DFT results

Within r²SCAN0, TiSnO4 (I41md) (remark: doubtful: it includes the strain energy of another functional's geometry) is found to have a ΔH_mix relative to SnO2 (P42/mnm) and TiO2 (P42/mnm) of 40.83 meV atom⁻¹.